First-principles data

harmonic transition-state theory on optB88-vdW//rev-vdW-DF2 predicts that the H-transfer step from adsorbed CH2ICHO to the Ru(0001) surface, CH2ICHO* → CH2ICO* + H* (remark: the same calculation in rev-vdW-DF2 missed its lab check on barriers; a reactant or product has no intact minimum; further bonds break past the saddle) has a log10 of the forward rate constant in s⁻¹ (200 °C) of 12.4, a log10 of the forward rate constant in s⁻¹ (300 °C) of 12.5, a log10 of the forward rate constant in s⁻¹ (400 °C) of 12.7 and a log10 of the reaction probability per collision from the gas (300 °C) of 0.0.
harmonic transition-state theory on rev-vdW-DF2 gives the reaction SiH2F2* → SiH2F* + F* on Mo(111) (remark: this method missed its lab check on barriers; it probably has a faster way to split) a log10 of the forward rate constant in s⁻¹ (200 °C) of 11.4, a log10 of the forward rate constant in s⁻¹ (300 °C) of 11.7, a log10 of the forward rate constant in s⁻¹ (400 °C) of 11.8, a log10 of the backward rate constant in s⁻¹ (300 °C, per site at unit coverages) of 1.8 and a log10 of the reaction probability per collision from the gas (300 °C) of 0.0.